Simulation summary

## monoclinic C5H2F4N2 [P21/c, #14]
r2SCAN+rVV10 results
average net Bader charge per C atom: 0.87 e
average net Bader charge per H atom: 0.49 e
average net Bader charge per N atom: -1.32 e
average net Bader charge per F atom: -0.68 e